Calculated properties

Formula	Theory	Interface energy [J/m^2]
ScGa on InAs(001)	DFT-r2SCAN	-1.30
ScSi on Si(001), with segregated Sb	DFT-r2SCAN	1.09
PtSi on Si(001), with segregated Sr	DFT-r2SCAN	0.45
c-BN(110)–RhGa interface	DFT-r2SCAN	3.85
6H-SiC(0001)–Pt2Sn3 interface	DFT-r2SCAN	1.15
6H-SiC(0001)–Re2P interface	DFT-r2SCAN	1.90
GaSb(110)–Ti interface	DFT-r2SCAN	-0.28
Na on 6H-SiC(0001)	DFT-r2SCAN	1.94
ZnO(000-1)–Mo2N interface	DFT-r2SCAN	0.41
CdZnTe2(001)–Ti2Ga interface	DFT-r2SCAN	0.28
BeTe(110)–Pd interface	DFT-r2SCAN	-0.47
InGaAs2(001)–VB interface	DFT-r2SCAN	2.04
β-Ga2O3(001)–Ni2Ga3 interface	DFT-r2SCAN	1.53
diamond(001)–VNi3 interface	DFT-r2SCAN	3.06
ZnO(10-10)–YPt3 interface	DFT-r2SCAN	-0.06
β-Ga2O3(001)–YS interface	DFT-r2SCAN	-2.72
H-terminated diamond(110)–RuO2 interface	DFT-r2SCAN	0.80
4H-SiC(000-1)–ScGa interface	DFT-r2SCAN	1.33
diamond(001)–CuAl2 interface	DFT-r2SCAN	3.68
ZnO(0001)–Pt3Zn interface	DFT-r2SCAN	1.29
YTe on GaN(000-1)	DFT-r2SCAN	0.14
c-BN(110)–IrSn interface	DFT-r2SCAN	3.62
6H-SiC(0001)–HfIr3 interface	DFT-r2SCAN	1.28
Ni2Si on Si(110), with segregated B	DFT-r2SCAN	1.13